A Mn atom occupying a Ga lattice site next to a N-site vacancy in wurtzite gallium nitride (space group P6_3mc, No. 186) (charge 0, spin 5/2, about Cs symmetry, nucleus: Ga with 4 N at 1.92 to 1.96 Å, 3.29 Å from the atom with the most spin, mean of 2 alike) was studied in DD-PBE0 on HSE06 geometries, where its ⁶⁹Ga quadrupole coupling constant equals -7.72 MHz and its spin-up minus spin-down electron count in the atom's Voronoi cell equals 0.008 electrons.